First-principles data

* HfZrCu [P4/mmm, tetragonal]: DFT-PBEsol ΔEf -0.15 eV/atom
* W₂Re [Cmmm, orthorhombic]: PET-OMat-S (machine-learned potential) volume per atom 15.8 A^3/atom
* MoTa₄NbC₆ [P3m1, trigonal]: optB86b-vdW ΔEf -0.56 eV/atom
* La₆Te₄SO [C2/m, monoclinic]: BEEF-vdW volume per atom 29.8 A^3/atom